Simulation summary

| Formula | System | Theory | Remark | Result |
|---|---|---|---|---|
| adsorbate-free Rh(111) | Si atom (in C6H14NSi; bonded to N, and to 3 Rh of the surface) of reacted SiH3(NiPr2) (split into C6H14NSi (on Rh) and 3 × H (on Rh)), adsorbed at an areal density of 1.01/nm² | r²SCAN+rVV10 | other products may be lower | bond length Si-N 1.68 Å; shortest bond length Si-Rh (to the surface) 2.26 Å; longest bond length Si-Rh (to the surface) 2.29 Å; height above the adsorbate-free surface's top heavy atom 1.7 Å |
| (0001) surface of β-Si3N4 with NH2 and NH coverages of 6.0 and 6.0 nm⁻² | Si atom (in C5H15N2Si; bonded to 2 N and C, and to N of the surface) of the adsorbed product of the step N-H* + SiMe2(NMe2)2 → N-SiMe(NMe2)2* + CH4, adsorbed at an areal density of 0.67/nm² | r²SCAN+rVV10 | the product may have lower forms | bond length Si-N 1.74 Å; bond length Si-C 1.87 Å; bond length Si-N (to the surface) 1.72 Å; height above the adsorbate-free surface's top heavy atom 1.7 Å |
| TiSi2(001) (Strukturbericht C54, clean surface) | Si atom (bonded to N and 3 C; one of 2 alike) of intact adsorbed SiMe3(NHSiMe3), adsorbed at an areal density of 0.64/nm² | r²SCAN+rVV10 | the thin slab distorts; the surface is metastable, as it has a lower form; a bond of the surface opens | bond length Si-N 1.73 Å; shortest bond length Si-C 1.86 Å; longest bond length Si-C 1.89 Å; height above the adsorbate-free surface's top heavy atom 4.3 Å |
| hydroxyl-covered monoclinic HfO2(-111) with OH densities of 2.3 nm⁻² (terminal) and 2.3 nm⁻² (bridging) | Si atom (bonded to N and 3 C; one of 2 alike) of intact adsorbed SiMe3(NHSiMe3), adsorbed at an areal density of 0.76/nm² | r²SCAN+rVV10 | - | bond length Si-N 1.81 Å; shortest bond length Si-C 1.87 Å; longest bond length Si-C 1.88 Å; height above the adsorbate-free surface's top heavy atom 1.8 Å |
| (101)-oriented α-cristobalite SiO2 with a single-silanol surface concentration of 4.9 × 10¹⁴ cm⁻² | Si atom (in C4H11NSi; bonded to N and 2 C, and to O of the surface) of the adsorbed product of the step O-SiMe2(NMe2)* + H → O-SiMe(NMe2)(CH2)* + H2 (earlier: SiMe2(NMe2)2 binds at O-H and loses NMe2 as HNMe2), adsorbed at an areal density of 0.61/nm² | r²SCAN+rVV10 | the product may have lower forms | bond length Si-N 1.76 Å; shortest bond length Si-C 1.83 Å; longest bond length Si-C 1.85 Å; bond length Si-O (to the surface) 1.64 Å; height above the adsorbate-free surface's top heavy atom 1.6 Å |
| bare TiN (100) substrate | Si atom (in C4H12NSi; bonded to N and 2 C, and to Ti of the surface) of the adsorbed product of the step SiMe2(NMe2)2 → SiMe2(NMe2)* + NMe2*, adsorbed at an areal density of 0.86/nm² | r²SCAN+rVV10 | the product may have lower forms | bond length Si-N 1.89 Å; shortest bond length Si-C 1.90 Å; longest bond length Si-C 1.91 Å; bond length Si-Ti (to the surface) 2.61 Å; height above the adsorbate-free surface's top heavy atom 2.4 Å |
| Ir(111) surface with a 1/4 ML (2×2) oxygen overlayer in fcc hollow sites | Si atom (bonded to N and 3 C) of intact adsorbed SiMe3(NMe2), adsorbed at an areal density of 0.98/nm² | r²SCAN+rVV10 | at best metastable, as a reacted form is lower | bond length Si-N 1.78 Å; shortest bond length Si-C 1.86 Å; longest bond length Si-C 1.87 Å; height above the adsorbate-free surface's top heavy atom 3.1 Å |
| bare Ge(100) in the p(2×2) buckled-dimer reconstruction | Si atom (bonded to N and 3 C) of intact adsorbed SiMe3(NMe2), adsorbed at an areal density of 0.78/nm² | r²SCAN+rVV10 | - | bond length Si-N 1.83 Å; shortest bond length Si-C 1.86 Å; longest bond length Si-C 1.87 Å; height above the adsorbate-free surface's top heavy atom 2.9 Å |
| adsorbate-free Ru(0001) | Si atom (in C5H16NSi2; bonded to N and 3 C) of reacted SiMe3(NHSiMe3) (split into C5H16NSi2 (on Ru) and CH3 (on Ru)), adsorbed at an areal density of 0.99/nm² | r²SCAN+rVV10 | other products may be lower | bond length Si-N 1.78 Å; shortest bond length Si-C 1.86 Å; longest bond length Si-C 1.87 Å; height above the adsorbate-free surface's top heavy atom 3.5 Å |
| adsorbate-free W(110) | Si atom (bonded to N and 3 C) of intact adsorbed SiMe3(NMe2), adsorbed at an areal density of 0.88/nm² | r²SCAN+rVV10 | - | bond length Si-N 1.83 Å; shortest bond length Si-C 1.86 Å; longest bond length Si-C 1.88 Å; height above the adsorbate-free surface's top heavy atom 3.5 Å |
| bare RuAl (110) substrate | Si atom (bonded to N and 3 C; one of 2 alike) of intact adsorbed SiMe3(NHSiMe3), adsorbed at an areal density of 1.00/nm² | r²SCAN+rVV10 | at best metastable, as a reacted form is lower | bond length Si-N 1.73 Å; shortest bond length Si-C 1.86 Å; longest bond length Si-C 1.88 Å; height above the adsorbate-free surface's top heavy atom 4.1 Å |
| clean a-InGaZnO4 slab | Si atom (bonded to N and 3 C) of intact adsorbed SiMe3(NMe2), adsorbed at an areal density of 0.86/nm² | r²SCAN+rVV10 | one small patch, and a learned potential made the glass | bond length Si-N 1.83 Å; shortest bond length Si-C 1.86 Å; longest bond length Si-C 1.87 Å; height above the adsorbate-free surface's top heavy atom 1.5 Å |